Computed values

With HSE06 on r2SCAN+rVV10 geometries, we obtain for a rocksalt SrO/BaO (001) superlattice (alternating layers 1 and 1 cation planes thick, mechanically free) (remark: not checked against measurements) an energy relative to 0.5 rock-salt SrO + 0.5 rock-salt BaO of 96.8 meV per formula unit. Calculations on Au_B in h-boron nitride with DD-RSH-CAM yield a zero phonon line (hole capture at charge -1) of 3.67 eV, a relaxation energy (hole capture at charge -1) of 0.41 eV, a mean phonon energy (hole capture at charge -1) of 133 meV, a classical barrier to nonradiative capture (hole capture at charge -1) of 6.41 eV, an emission peak if radiative (hole capture at charge -1) of 3.26 eV and an emission width at 300 K (hole capture at charge -1) of 0.56 eV.